Computed values

Task: estimate the rev-vdW-DF2 result for BHCl2_ads on tungsten (110).
Answer: minimum adsorbate–surface Cl–W distance 2.55 Å, minimum adsorbate–surface B–W distance 2.29 Å, minimum adsorbate–surface H–W distance 1.96 Å, chlorine–boron bond length in the adsorbate 1.89 Å and boron–hydrogen bond length in the adsorbate 1.28 Å

Q: What does r2SCAN+rVV10 give for MoOCl4/m-WO3(001) (clean surface) (intact molecule, surface coverage 0.92 nm^-2)?
A: The shortest Cl-W bond length between adsorbate and surface is 2.81 Å, the shortest Mo-O bond length between adsorbate and surface is 2.26 Å, the largest change in molybdenum-chlorine bond length on adsorption is 0.159 Å and the largest change in molybdenum-oxygen bond length on adsorption is 0.003 Å.